DFT-HSE06 gives CsF in F-43m a calculated minimum direct band gap of 6.88 eV.
HSEsol predicts that AlRb2S2I in Cccm, #66 has an atomic volume of 32.4 A^3/atom.
r²SCAN+U gives Ac2CoMnO6 in P-1 a mass density of 8.96 g/cc and an E_hull (compound itself excluded from the hull) of -66 meV atom⁻¹.
r²SCAN+rVV10 predicts that vanadium triiodide in Fddd, #70 has a mass density of 5.14 g/cc and a cohesive energy of the solid of 3.03 eV/atom. When VI3 (phase not stated) is measured, the density is 5.2 g/cm³.